Calculated properties

α-cristobalite SiO$_2$(101) with a single-silanol density of 4.9 nm⁻², band of the bend of OH bonded to Ta (mixed with the motion of the slab's own bonds; the 2nd highest in wavenumber of 3 such; 3 modes per cell) at the reacting site before the step Ta-O-H* + HfCl4 → Ta-O-HfCl3* + HCl (earlier: TaCl5 binds at O-H and loses Cl as HCl, then H2O replaces the grafted group's Cl with OH, releasing HCl (four times)), 1.6 nm² cell by GGA-PBEsol (remark: not checked against measurements; less sure, as it couples to atoms that were held; rough, from few k-points) → in-plane IR intensity per cell (x + y) 370 km/mol